[rSCAN] rock-salt sodium bromide, -2% strain applied along the [110] axis: effective mass of electrons = 0.32 m_e
[PBEsol] Sc2InBN4 (space group R3m): effective mass of electrons = 0.36 m_e
[PBEsol] Mg2Cd3SSe4 (space group R3m): effective mass of electrons = 0.11 m_e
[r²SCAN+D3(BJ)] CsKGaInCl6 (space group R3): effective mass of electrons = 0.41 m_e
[TASK] BaSrSi (space group F-43m): effective mass of electrons = 0.97 m_e
[r²SCAN] Rb4RhO4 (space group C2/m) (remark: doubtful): effective mass of electrons = 3.80 m_e
[PBEsol] Mg3CdZn4Se8 (space group P3m1): effective mass of electrons = 0.11 m_e
[rev-vdW-DF2] Na2AgAsO4 (space group I-4): effective mass of electrons = 0.39 m_e
[PBEsol] LiCuIn2Te4 (space group I-42m): effective mass of electrons = 0.06 m_e
[rVV10] Hf2SnS5Se (space group P3m1): effective mass of electrons = 0.55 m_e
[PBEsol] CsNCO (space group R3m): effective mass of electrons = 0.61 m_e
[r²SCAN] SnZrI4Cl2 (space group P-1): effective mass of electrons = 0.41 m_e
[PBEsol] CaLaAsTe (space group R3m): effective mass of electrons = 0.33 m_e
[r²SCAN] In2Ga2AlSb5 (space group I-4m2): effective mass of electrons = 0.03 m_e
[GAM] InAl4P4Sb (space group R3m): effective mass of electrons = 0.42 m_e
[PBEsol] YAgSe2 (space group P2/m): effective mass of electrons = 0.42 m_e
[r²SCAN] ScAl3Si2O10 (space group Pnn2): effective mass of electrons = 0.65 m_e
[r²SCAN] Cd5MgS4Se2 (space group Pmm2): effective mass of electrons = 0.16 m_e
[HSE06] ordered Zr0.75Ti0.25Se2 (space group Cm): effective mass of electrons = 0.39 m_e
[AM05] InSbO3 (space group R3m): effective mass of electrons = 0.42 m_e
[HLE17] ZnTlAlS4 (space group I-4): effective mass of electrons = 0.41 m_e
[LDA] YSAt (space group P21/m): effective mass of electrons = 0.91 m_e
[r²SCAN] InAl3As2Sb2 (space group Pm): effective mass of electrons = 0.17 m_e
[PBEsol] Pb4SSeTe2 (space group R3m): effective mass of electrons = 0.12 m_e